DFT results

Within r2SCAN-D4//ωB97X-D3(BJ), the gas-phase ion-pair formation e⁻ + HfMe(NMe2) → Hf(NMe2)⁺ + CH3⁻ + e⁻ (remark: not checked against measurements; the spin-orbit correction may lower a closed shell slightly too much) is found to have an Eth (thermochemical, 0 K) of 8.96 eV.